Task: estimate the PET-OMat-S (machine-learned potential) result for Hg2Cd3S5 [Imm2, orthorhombic].
Answer: formation energy per atom -0.44 eV/atom

Task: estimate the r²SCAN result for GaReSi [P4/nmm, tetragonal].
Answer: formation energy per atom -0.33 eV/atom

Task: estimate the HSE result for CuYbSb2 [P4/nmm, tetragonal] (remark: doubtful: it includes the strain energy of another functional's geometry).
Answer: formation energy per atom -0.55 eV/atom

Q: What does HSE give for Sc4GeAs2Se [P2/m, monoclinic] (remark: doubtful: it includes the strain energy of another functional's geometry)?
A: The formation energy per atom is -1.51 eV/atom.

Task: estimate the PET-MAD-S 1.6 (machine-learned potential) result for ZrGe [Cmcm, orthorhombic].
Answer: formation energy per atom -0.87 eV/atom

Task: estimate the r²SCAN result for Pt3Sn4 [R-3m].
Answer: formation energy per atom -0.53 eV/atom

Q: What does GGA-PBEsol give for Co6Hf3B3Si2Ge [Fmm2, orthorhombic] (remark: doubtful: it relaxed to a cell whose proportions differ from the given one's by over 8%)?
A: The formation energy per atom is -0.70 eV/atom.

Q: What does WC give for Cd2BaRb2Se4 [C2/m, monoclinic] (remark: doubtful: it includes the strain energy of another functional's geometry)?
A: The formation energy per atom is -1.13 eV/atom.

Task: estimate the HSE result for Na5Cl4Br [C2/m, monoclinic].
Answer: formation energy per atom -1.90 eV/atom

Task: estimate the HSE result for Hf2GaN [R-3m] (remark: doubtful: it includes the strain energy of another functional's geometry).
Answer: formation energy per atom -1.12 eV/atom

Task: estimate the r²SCAN result for PbZrO3 [Pbam].
Answer: formation energy per atom -2.72 eV/atom

Q: What does MS0 give for Sc2GaTe [Cmcm] (remark: doubtful: it includes the strain energy of another functional's geometry)?
A: The formation energy per atom is -0.96 eV/atom.

Task: estimate the r2SCAN+SOC result for AlCu4Zr [F-43m, cubic].
Answer: formation energy per atom -0.21 eV/atom

Q: What does HSE give for LuPo [Fm-3m, cubic] (remark: doubtful: it includes the strain energy of another functional's geometry)?
A: The formation energy per atom is -0.86 eV/atom.

Task: estimate the r²SCAN result for SrO2 [Cmcm].
Answer: formation energy per atom -2.04 eV/atom
As measured, SrO2 (I4/mmm) has a formation enthalpy of -633.4 kJ/mol (298 K).

Q: What does SevenNet-0 (machine-learned potential) give for Pt3O4 [Pm-3n, cubic]?
A: The formation energy per atom is -0.45 eV/atom.
In experiments on Pt3O4 (cubic), the formation enthalpy is -163 kJ/mol.